Computed values

Ge3MgO6Zn2 (No. 156)
functional: rVV10
density: 4.388 g/cm³
mean distance to the nearest neighbour: 2.033 Å
lattice constant a: 3.312 Å
lattice constant c: 18.68 Å
mean distance from the Ge site to its 3 nearest neighbours: 2.125 Å

Co3FeMnPt3 (No. 99), with the lattice vectors of MnFeCo3Ni3
functional: DFT-PBE
mean distance to the nearest neighbour: 2.417 Å
mean distance from the Pt site to its 12 nearest neighbours: 2.575 Å